| compound | space group | case | functional | remark | result |
|---|---|---|---|---|---|
| La4SnSbSe2 | P2/m | neutral Sb-on-Se antisite (site 2 of 2), 32-atom cell, from the pure elements | HSE06 | doubtful: it includes the strain energy of another functional's geometry | E_f 1.46 eV |
| SnAlAgSe4 | No. 74 | neutral aluminum antisite on the silver site (Al_{Ag}), 28-atom host supercell, chemical potentials taken from the elemental phases | r²SCAN | - | E_f -0.85 eV |
| Ti4Sr4O11 | No. 25 | - | HSE06 | - | near-Fermi-level density of states (DOS, window half-width ≈ 0.4 eV) 0.149 states/eV per atom; spin polarization ratio near the Fermi energy 58.67 %; maximum local spin moment 0.285 μ_B |
| Ga2GeO5(001) surface | No. 63 | film thickness 14.4 Å | HISS | - | ionization energy 8.55 eV |